Calculated properties

| crystal | symmetry | system | method | remark | result |
|---|---|---|---|---|---|
| zincblende GaAs | - | V(Ga)–B(Ga) complex, charge -1, spin 1, about Cs symmetry, nucleus: As with 4 Ga at 2.45 to 2.48 Å, 4.07 Å from the atom with the most spin, mean of 2 alike | HSE06 | - | quadrupole coupling constant e²qQ/h of ⁷⁵As 12.4 MHz; η_EFG 0.61; net unpaired spin inside the atomic Voronoi polyhedron 0.041 electrons; integrated s spin density inside the atomic PAW sphere 0.001 electrons; atomic p spin population ρp (PAW sphere) 0.024 electrons |
| wurtzite GaN | P63mc | As on N's site next to As on N's site, charge +1, spin 1/2, about Cs symmetry, nucleus: As with 4 Ga at 2.28 to 2.34 Å, part of the defect and with the most spin, mean of 2 alike | HSE06 | - | quadrupole coupling constant e²qQ/h of ⁷⁵As 145 MHz; η_EFG 0.27; net unpaired spin inside the atomic Voronoi polyhedron 0.270 electrons; integrated s spin density inside the atomic PAW sphere 0.009 electrons; atomic p spin population ρp (PAW sphere) 0.166 electrons; d contribution to the site's PAW-sphere spin magnetisation 0.004 electrons |
| monoclinic Ga2O3 | - | As(Ga), charge +1, spin 1/2, on the Ga site with 4 O at a mean 1.84 Å, about Cs symmetry, nucleus: As with 4 O at 1.77 to 1.92 Å, part of the defect and with the most spin | DD-PBE0 on HSE06 geometries | this charge is never the stable one | quadrupole coupling constant e²qQ/h of ⁷⁵As -46.3 MHz; net unpaired spin inside the atomic Voronoi polyhedron 0.323 electrons |